DFT results

When monoclinic HfTiVN3 (No. 5) is calculated with DFT (PBE), the lattice constant a is 5.320 Å, the lattice constant b is 9.177 Å, the lattice constant c is 3.061 Å, the density is 8.674 g/cm³ and the mean distance to the nearest neighbour is 2.126 Å. We ran DFT (PBEsol) on orthorhombic MnCoNi2 (No. 47) (-2.4% (001) biaxial strain) (remark: not the ground state) and found that its volume is 10.4 Å³ per atom. We ran mBJ on monoclinic ordered Mg0.75Zn0.25O (No. 12) and found that its calculated band gap is 4.94 eV. We ran RPBE on TaSbV2O10 (P4) (+1.6% biaxial strain in the (001) plane) (remark: doubtful) and found that its hole mass (harmonic mean over directions) is 1.933 m_e. When orthorhombic Al2InN3 (No. 71) is calculated with HSE03, the calculated smallest direct gap is 3.622 eV. When tetragonal neodymium cuprate (No. 139) (-1.5% (001) biaxial strain) is calculated with DFT (PBEsol), the strain normal to the (001) plane is 0.961 %. When cubic Cs2PtAuO6 (No. 225) (pressurized to 20 GPa) is calculated with DFT (PBEsol), the density of states within about 0.2 eV of the Fermi level is 0.922 states/eV per atom. We ran PW91 on cubic RhCo (No. 221) and found that its magnetic moment is 1.54 μB per atom. When YSc2N3 (I4/mmm) is calculated with DFT (PBEsol), the formation energy is -1.96 eV per atom. When PbMnI4 (R-3m) (on the lattice of PbCdI4) is calculated with PBE+D3(BJ), the shear modulus (Hill average) is 6.64 GPa, the Young's modulus (Hill average) is 16.78 GPa, the elastic constant C11 is 27.34 GPa, the elastic constant C12 is 10.77 GPa, the elastic constant C13 is 5.17 GPa and the elastic constant C33 is 15.55 GPa. We ran HSE03 on monoclinic SnGeSb2Te5 (No. 8) (+2% strain along the [001] axis, no transverse cell relaxation) and found that its calculated band gap is 0.00 eV. When tetragonal In5AlP6 (No. 115) (pressurized to 6 GPa) is calculated with DFT-LDA, the electron effective mass is 0.10 electron masses. We ran PET-OMat-S (machine-learned potential) on TiBiFe2O6 (R3) (remark: not the ground state; without LO-TO splitting) and found that its highest zone-center phonon is 610 cm⁻¹. When orthorhombic ZrNbZn2 (No. 38) is calculated with DFT (PBEsol), the density of states within about 0.2 eV of the Fermi level is 1.109 states/eV per atom and the mean Fermi velocity is 2.883 10⁵ m/s. We ran DFT (PBEsol) on trigonal MnVCS (No. 156) (+2.4% (0001) biaxial strain) and found that its magnetic moment is 0.48 μB per atom. We ran SevenNet-0 (machine-learned potential) on orthorhombic ordered PbZr0.5Ti0.5O3 (No. 38) and found that its formation energy is -2.40 eV per atom. When trigonal TiSTe (No. 156) is calculated with LDA (VWN) (remark: doubtful), the density of states within about 0.2 eV of the Fermi level is 0.418 states/eV per atom. We ran DFT (PBEsol) on orthorhombic ReTiMo2Te8 (No. 25) and found that its magnetic moment is 0.00 μB per atom. When orthorhombic V3CrO8 (No. 65) (+1.5% (001) biaxial strain) is calculated with revPBE, the density of states within about 0.4 eV of the Fermi level is 0.408 states/eV per atom, the spin polarisation near the Fermi level is 80.45 % and the largest spin moment on one atom is 2.429 μB. We ran HSE06@PBE on tetragonal RbInH4 (No. 119) and found that its calculated smallest direct gap is 4.404 eV. When rhombohedral ordered CdSe0.5Te0.5 (No. 160) is calculated with SevenNet-l3i5 (machine-learned potential), the volume is 33.1 Å³ per atom. We ran DFT (PBE) on hexagonal potassium nonachlorodimolybdate(III) (No. 194) (+3.6% (0001) biaxial strain) and found that its largest spin moment on one atom is 1.613 μB, its energy relative to the unstrained cell is 4.145 meV/atom and its mean in-plane stress, positive in tension is 0.731 GPa. When AgIn (Pm-3m) is calculated with PBEsol+D3(BJ), the density of states within about 0.2 eV of the Fermi level is 0.374 states/eV per atom, the elastic constant C11 is 80.85 GPa, the elastic constant C12 is 98.73 GPa and the elastic constant C44 is 7.30 GPa. We ran WC on trigonal ZnAl2 (No. 164) (-2% (0001) biaxial strain) and found that its density of states within about 0.2 eV of the Fermi level is 0.355 states/eV per atom and its mean Fermi velocity is 12.57 10⁵ m/s.